First-principles data

At the transition-state theory on r2SCAN+rVV10 level, bis(cyclopentadienyl)ruthenium adsorbed on a full inhibitor layer of (dimethylamino)trimethylsilane (bound by SiMe3(NMe2) + H* → SiC3H9* + C2H7N; 2.8 per nm²) on amorphous SiO2 surface with an OH density of 4.1 nm⁻² (1.45 nm² cell) (remark: not checked against measurements; one patch of a glass that a learned potential made; the slab has a lower form; with estimated vibrations) shows a Arrhenius activation energy of molecular desorption (250 °C) of 0.42 eV, a log10 of the prefactor of molecular desorption in s⁻¹ (250 °C) of 16.3, a log10 of the rate constant of molecular desorption in s⁻¹ (150 °C) of 11.2, a log10 of the rate constant of molecular desorption in s⁻¹ (250 °C) of 12.2 and a log10 of the rate constant of molecular desorption in s⁻¹ (350 °C) of 12.8.